Formula, Symmetry, Case, Theory, Remark, Result
ordered Ga0.5Al0.5Sb, "P-4m2, no. 115", "interstitial Ti (Ti_i), ordered alloy", r²SCAN+rVV10 with HSE06 band edges, a lower state may be missing; a charge may not be stable; such peaks were too low in GaN, emission peak energy for radiative electron capture in charge state +2 0.85 eV
"6L-WSe2, AbA CaC AbA CaC AbA BcB stacked", -, "anion positions in capital letters, lowest atomic plane first", LDA, not checked against measurements, average electrostatic potential at the atoms of layer 2 relative to those of layer 1 (layers numbered from the bottom) 76.4 mV; average electrostatic potential at the atoms of layer 3 relative to those of layer 2 (layers numbered from the bottom) -61.2 mV; average electrostatic potential at the atoms of layer 4 relative to those of layer 3 (layers numbered from the bottom) 60.9 mV; average electrostatic potential at the atoms of layer 5 relative to those of layer 4 (layers numbered from the bottom) -63.6 mV; average electrostatic potential at the atoms of layer 6 relative to those of layer 5 (layers numbered from the bottom) -78.3 mV
Ni2Si, "Pnma, no. 62", "Rh substitutional on Ni (Rh_Ni), most stable of the symmetry-inequivalent sites, chemical-potential limits from the pure elements or the onset of spontaneous vacancies, other compounds neglected", PBEsol on r²SCAN geometries, not checked against measurements, "Rh impurity formation energy in the Ni-rich limit, referenced to bulk Rh -0.26 eV; Rh impurity formation energy in the Si-rich limit, referenced to bulk Rh -1.19 eV"
a single Ni adatom on Cu(110) under 1.5% of biaxial compression, -, -, PBEsol, not checked against measurements, "activation energy for surface diffusion by hopping, second-lowest-barrier direction 1.814 eV; adatom–surface atom exchange barrier, E_ex 0.308 eV"
additional C atom in a-W2C, -, "in one cell, at the highest saddle of the easiest endless path, with nearby atoms W 1.91, W 1.92, W 2.10, W 2.40 Å away", r2SCAN, a learned potential made the glass, Bader charge on C -1.25 e; est. partial vol. of C 8.8 Å3; maximum host-atom displacement (C atom) 0.55 angstrom
TiSi2, "Cmcm, no. 63", Zr substitutional on Ti (Zr_Ti), r2SCAN, -, Bader charge on Zr 1.31 e; local magnetic moment on Zr 0 μ_B; relaxation volume 7.9 Å3; minimum Zr-Si distance 2.64 angstrom; minimum Zr-Ti distance 3.31 angstrom
"reactant complex (RC) of Al(N(CH3)2)3 + CH3SH → Al(N(CH3)2)2(CH3S) + HN(CH3)2, a gas-phase protolysis", -, total electron spin 0, ωB97X-D3(BJ), -, S − S(separated reactants) at 298 K and 1 bar -147.5 J/(mol K); Hirshfeld group charge Q of the atoms originating from the first reactant -0.26 e
Al2MgO4 spinel, "Fd-3m, no. 227", interstitial Zn (Zn_i), r²SCAN with HSE06 band edges, a lower state may be missing; a further charge may be stable, maximum stable charge state 2 e
"zinc-blende ZnS(110), with one H2S for each top Zn, a third of them split into SH and H", -, "surface Zn atom (bonded to 3 S, and to S of the adsorbate; 2.1 Å below the adsorbate-free surface's top heavy atom) beside reacted EtSH (bonded to the surface, from which H2S came loose), coverage 0.82 per nm²", r²SCAN+rVV10, "the surface is metastable, as it has a lower form; other products may be lower", shortest Zn-S bond distance 2.29 angstrom; max. Zn-S bond distance 2.34 angstrom; d(Zn–S_ads) 2.44 angstrom
"SiO2 (amorphous, OH coverage 4.1 nm⁻²)", -, "reaction (O)2BCl* + H2O → (O)2B(OH)* + HCl (co-reactant's ligand exchange; following O-H* + BCl3 → O-BCl2* + HCl and then O-H* + O-BCl2* → (O)2BCl* + HCl; the grafted B is bonded to two O of the surface), A_cell = 1.45 nm²", HSE06-D3(BJ)//r²SCAN+rVV10, one patch of a glass that a learned potential made, calculated pre-reaction bandgap of the thin slab with surface states included 7.32 eV; highest occupied level of the slab relative to the vacuum level before the reaction -9.26 eV; pre-reaction slab LUMO (vs. vacuum) -1.94 eV; calculated thin-slab band gap including surface states at the transition state 6.32 eV; calculated thin-slab E_g including surface states after reaction and desorption of any gaseous byproduct 7.48 eV; slab HOMO energy vs. vacuum after reaction (any gas-phase product removed) -8.94 eV
MgO, Fm-3m, "B on Mg's site next to N on O's site, charge +1, spin 1/2, about Cs symmetry, nucleus: Mg with 5 O at 2.04 to 2.13 Å and 1 N at 2.25 Å, 2.25 Å from the atom with the most spin, mean of 2 alike", PBEsol on HSE06 geometries, this charge is never the stable one, ²⁵Mg nuclear quadrupole coupling constant 2.70 MHz; site spin magnetisation (Voronoi-cell integration) 0.005 electrons
amorphous Ga-Zn oxide (Ga:Zn = 1:2), -, "O atom (bonded to 2 Ga and 2 Zn; 3.29 Å from the defect) at an O vacancy holding one H (charge +1; as H on metal; the missing O was bonded to 2 Ga and 1 Zn; nearest metals Zn at 1.9 Å, Ga at 2.0 Å, Ga at 2.4 Å, Zn at 3.2 Å and Ga at 3.3 Å)", HSE06 on r²SCAN geometries, "such values missed their lab check; a learned potential made the glass; the sign means little, as η is near 1", oxygen-17 quadrupolar coupling C_Q 2.04 MHz
beta-Si3N4, "P63/m, no. 176", "P substitutional on Si paired with a P substitutional on Si (P_Si–P_Si), spin state with total moment 1 μB for defect charge +1 and 0 μB for defect charge 0, metastable form of the defect at charge +1", DD-r²SCAN, "it has rearranged away from the named sites; one charge is never the lowest (negative U); such barriers missed their lab check, and real ones can be far lower", Marcus barrier for electron capture in charge state +1 1.66 eV; hole capture barrier from Marcus theory (initial charge state 0) 0.13 eV
monoclinic HfO2, P21/c, "Sc on Hf's site next to interstitial Cu, net spin 0 μB at charge +2 and 1 μB at charge +1", r2SCAN, "the host also self-traps holes; such barriers missed their lab check, and real ones can be far lower", classical hole capture barrier at charge +1 from the configuration coordinate diagram 0.02 eV; hole capture barrier from Marcus theory (initial charge state +1) 0.03 eV
alpha-Al2O3, R-3c, "Hf on Al's site next to Zr on Al's site, charge +1, spin 1/2, about C3 symmetry, nucleus: O with 3 Al at 1.85 to 2.01 Å and 1 Hf at 2.00 Å, 4.04 Å from the atom with the most spin, mean of 3 alike", r²SCAN on HSE06 geometries, in a test radical the isotropic part was over 25% off the all-electron value, isotropic hyperfine parameter a for ¹⁷O -1.96 MHz; anisotropic ¹⁷O hyperfine coupling constant b (A∥ = a + 2b) -1.62 MHz
near-interface Zn_In plus H in an a-HfO2/a-In2O3 stack, -, "d_int = 3.1 Å (in a-In2O3, from interface #1)", HISS, one site in one model; involves a charge at which the stack's own anions bond to each other; its depth differs with its charge; the same calculation in HSE06 missed its lab check, +2/0 CTL referenced to the VBM of amorphous In2O3 1.71 eV
wurtzite GaN, -, "Mn substitutional on Ga paired with a Cd substitutional on Ga (Mn_Ga–Cd_Ga), ground-state configuration in each charge state", DD-r²SCAN, not checked against measurements, "relaxation volume of the defect with charge +1, electron chemical potential at the VBM 6.8 Å3; relaxation volume in charge state +1 with the Fermi level at the conduction band minimum 12.8 Å3; linear strain dependence of the formation energy under in-plane biaxial tension on (001), defect charge +1, Fermi level pinned at the valence band edge -161 meV/%; strain coefficient of the formation energy for uniaxial stress along [100], tension positive, charge state q = +1, E_F = VBM -54 meV/%"
"unsupported (100) film of bct (P42/mnm) AlN, 6 cation layers thick", -, "2×1 slab with H2O adsorbed on both sides, 3 per 33 Å² on each, indexed to a 5.3 × 5.3 × 3.1 Å cell", r²SCAN+rVV10, not checked against measurements; sensitive to the arrangement of H, "absolute vacuum-level difference between the two surfaces 0.00 eV; change in ionization potential relative to the bare film (from the bulk VBM, averaged over both surfaces) -0.73 eV"
rhombohedral perovskite AlLaO3, -, "interstitial H paired with a Mg substitutional on Al (H_i–Mg_Al), ground-state configuration in each charge state", DD-r²SCAN, "rough, as the host's stress is far from linear; not checked against measurements", "lowest principal value of the elastic dipole tensor for q = -2, E_F = E_VBM (positive = expansive) 8.2 eV; intermediate principal component of the defect elastic dipole in charge state -2, Fermi energy at the valence-band maximum, positive for a defect that expands the host 20.5 eV; largest elastic dipole eigenvalue at charge -2, Fermi energy at the valence-band maximum (positive if the lattice expands) 30.1 eV"
"SiHCl3* → SiHCl2* + Cl* on I-precovered, Si-terminated NbSi2(10-12) (5.2 I/nm²)", -, slab cell with a surface area of 1.53 nm², optB88-vdW//rev-vdW-DF2, the same calculation in rev-vdW-DF2 missed its lab check on clean surfaces' barriers; the clean surface's value is doubtful; it binds differently on the clean surface, "change in transition-state energy from the clean surface, with both energies relative to the gas 1.39 eV"
O vacancy near the interface of HfO2/SiO2 on the (001) surface of Si, -, "0.9 Å into the amorphous HfO2 from interface 3, the second interface of SiO2 with HfO2, at a site bonded to 2 Hf + 1 Si, Fermi level at the VBM of Si, against O2 molecules", HSE06, one site in one model; not checked against measurements, E_f (q = +1) 6.28 eV; E_f (q = 0) 5.99 eV
Ge–N bond scission by HCl(aq) in the GeF3-NH2 cluster model of an oxidized Ge nitride surface, -, associative route in 1 M pre-associated etchant with 3 extra explicit solvent waters, r²SCAN-D4/SMD//B3LYP-D4, "this method missed its lab check; no saddle was found, so a constrained structure stands in for it", "Gibbs energy of activation Δ‡G for TS1 measured from the isolated reactants (formation of the Ge-Cl bond, 25 °C) 29.7 kJ/mol"
"short-circuited Fe/BaTiO3/Fe heterostructure (tetragonal P4mm film, all layers (001)-oriented)", -, "16 cation planes thick, ending in TiO2 below and BaO above, bcc Fe strained to fit the film, abrupt single-domain model, polarized away from the top interface, reached by spontaneous reversal from the opposite polarity", LDA on r²SCAN+rVV10 geometries, "not checked against measurements; carriers spilled into the film in r2SCAN+rVV10, so barriers and fields reflect a pinned band edge, not the interface", "E_⊥ in the film (normal to the film plane, negative if opposing P) -0.1 MV/cm"
step CH3CH2OH* + O* → CH3CH2O* + OH* on Mo(110) with a preadsorbed O coverage of 10.7 nm⁻², -, slab cell with a surface area of 1.12 nm², harmonic transition-state theory on RPBE//rev-vdW-DF2, "the layer has a lower arrangement that the search missed; the layer rearranges into a higher form than its reference, and a lower one may exist", base-10 logarithm of the per-site forward rate constant in s⁻¹ at 200 °C and unit coverages 3.9; base-10 logarithm of the per-site forward rate constant in s⁻¹ at 300 °C and unit coverages 5.4; base-10 logarithm of the per-site forward rate constant in s⁻¹ at 400 °C and unit coverages 6.4; log10 of the backward rate constant in site⁻¹ s⁻¹ at 300 °C and unit coverages 2.9
the reaction Mo(C6H6)2* → Mo(cyclo[CCHCHCHCHCH])(C6H6)* + H* on Si-terminated Mo3Si(110), -, -, harmonic transition-state theory on r²SCAN+rVV10//rev-vdW-DF2, "the same calculation in rev-vdW-DF2 missed its lab check on barriers; the barrier may be too low, as DFT didn't follow the whole path", "log10 γ at 300 °C, γ = reaction probability per gas-surface collision -0.4"
"H-terminated (111) face of diamond, one H on every top C atom", -, "ordered monolayer of the alkyne C12H5F17 (C-H* + R-C≡CH → C-CH=CHR*, R = 1H,1H,2H,2H-perfluorodecyl)", rev-vdW-DF2, this kind of calculation missed its lab check, "most stable coverage by energy per molecule (among 2.61, 3.04 and 3.65) 3.04 molecules/nm²"
Al(dmap)Cl adsorbed on Al-terminated NiAl(100), -, dmap: 1-dimethylamino-2-propoxide, rev-vdW-DF2, -, "d_min(Al_ads-Al_surf) 2.58 angstrom; d(O_ads–Al_surf), shortest 1.88 angstrom; d(Cl_ads–Al_surf), shortest 2.37 angstrom; longest C–C bond in the adsorbed species 1.53 angstrom; Al–O bond length in the adsorbate 1.90 angstrom; C–O bond length in the adsorbate 1.44 angstrom"
aqueous reaction with reactants Cl2 and SiH(SiH3)3 and products HCl and SiCl(SiH3)3, -, "1 M undissociated species in pure water, implicit solvent only", PBE0-D3(BJ)/SMD//B3LYP-D4, checked against only a few measurements, Gibbs free energy of reaction at 25 °C -265.6 kJ/mol
O in-diffusion at Si/Ti-terminated TiSi(210), -, "axes b < c < a, the most weakly bound atom of an adsorbed layer of 5.1 O atoms/nm² (5 per cell), with the others left on the surface, from its most stable site up to 2.15 Å deep to that 2.15 to 4.3 Å deep", r²SCAN+rVV10 on rescaled rev-vdW-DF2 geometries, "not checked against measurements; not the effective barrier, as the route passes a lower minimum that would trap the atom", "energy of the saddle point relative to the starting site, without zero-point energy 1.38 eV"
Mn at the Σ5 (001) twist grain boundary in fcc Ir, -, 1.35 solute atoms per nm², r2SCAN, this method missed its lab check; the functionals disagree on the sign, "E_seg at the most stable site (reference: most stable site in bulk Ir, negative = bound) -0.21 eV"
AlRu, "Pm-3m, no. 221", "antimony atoms randomly occupying aluminum lattice sites, 6.1 defects per 100 lattice sites, i.e. 12% of the Al sublattice", PBEsol, -, "rms displacement u_rms of atoms from their lattice sites 0.05 angstrom; largest principal strain against the perfect crystal at equal volume, in any cell, uncertain by up to 2 points 0.2 %"
TiAl3, "I4/mmm, no. 139", "free-standing (101) nanofilm (thickness 1.83 nm), D0₂₂ structure, 21 atomic layers, Al-terminated on both faces with the cut 0.87 Å above the next Al layer, 300 K, current along [1-1-1]", RPBE on rescaled r²SCAN geometries, not checked against measurements, ballistic conductance per unit width at E − E_F = -0.2 eV 11.7 G₀/nm; ballistic conductance per unit width at E − E_F = -0.1 eV 10.8 G₀/nm; ballistic conductance per unit width at E − E_F = +0.1 eV 8.18 G₀/nm; ballistic conductance per unit width at E − E_F = +0.2 eV 6.93 G₀/nm